DFT results

Al$_{0.875}$In$_{0.125}$N/Ga$_{0.8125}$Al$_{0.1875}$N, coherently strained to (0001)-oriented AlN
functional: HSE06+SOC
remark: this method failed a lab check: barrier for holes
hole barrier from the first layer into the second: -0.407 eV

Ni$_3$Si(100) [Pm-3m] deposited on Pt$_5$Se$_4$(001) [P2$_1$/c]
functional: r2SCAN+rVV10
work of separation: 2.56 J/m²
shortest distance across: 2.29 Å
contact potential: -0.37 eV

Zr$_{0.7}$Al$_{0.3}$O$_{1.85}$/GaN gate stack
functional: dielectric-dependent PBE0
remark: a learned potential made the glass
computed insulator gap: 6.030 eV

TaV2 on 6H-SiC(000-1)
functional: r²SCAN
interface energy: 0.08 J/m²

HfSe$_2$(0001) [P-3m1]/BP(111)B [F-43m] heterojunction
functional: r2SCAN+rVV10 with HSE06 band edges
valence offset (film less substrate): -0.25 eV
conduction offset (film less substrate): -1.20 eV

film of Zr$_3$Ga$_2$ on diamond(110)
functional: r²SCAN
interface energy: 3.10 J/m²

CaCN$_2$(01-12) [R-3m] deposited on Ba$_2$SnO$_4$(001) [I4/mmm]
functional: r2SCAN+rVV10
work of separation: 0.53 J/m²
shortest distance across: 2.45 Å
interface dipole: 1.01 eV

P4/nmm NdOBr(001) on R-3m Ba3V2O8(0001)
functional: r2SCAN+rVV10
work of separation: 0.22 J/m²
shortest distance across: 3.50 Å
interface dipole: 0.22 eV

Hf(0001) [P6$_3$/mmc] deposited on V$_2$O$_5$(001) [P2$_1$/m]
functional: r2SCAN+rVV10
remark: this method failed a lab check: work of separation
work of separation: 5.15 J/m²

CaSnF$_6$(01-12) [R-3]/AgAlO$_2$(11-20) [P6$_3$/mmc] heterojunction
functional: r2SCAN+rVV10 with HSE06 band edges
valence offset (film less substrate): -4.22 eV
conduction offset (film less substrate): 0.88 eV

In(110) [I4/mmm] deposited on BN(110) [F-43m]
functional: r2SCAN+rVV10
remark: this method failed a lab check: work of separation
work of separation: 0.40 J/m²

Zr$_{0.8}$Y$_{0.2}$O$_{1.63}$N$_{0.18}$/GaN gate stack
functional: dielectric-dependent PBE0
remark: a learned potential made the glass
computed insulator gap: 4.767 eV

InGaP$_2$(100) [P-4m2] [zincblende (110)]/Ge(110) [Fd-3m] heterojunction
functional: r2SCAN+rVV10
remark: not checked against measurements
valence offset (film less substrate): -0.84 eV
conduction offset (film less substrate): 0.17 eV

Ba(110)/bixbyite-structured Sc$_2$O$_3$(110)
functional: r2SCAN+rVV10
remark: this method failed a lab check: a work of adhesion's change between two substrates
work of separation: 0.95 J/m²
work of adhesion (at most twice the metal's surface energy): 0.80 J/m²
contact angle: 0 degrees

Hg$_{0.25}$Mg$_{0.75}$S$_{0.5625}$Te$_{0.4375}$/InAs, coherently strained to (110)-oriented InAs
functional: HSE06+SOC
hole barrier from the first layer into the second: -0.865 eV
computed first layer's gap: 1.891 eV
computed second layer's gap: 0.300 eV

ZnSe(110) [F-43m] deposited on BiFeO$_3$(11-20) [R3c]
functional: r2SCAN+rVV10
shortest distance across: 1.96 Å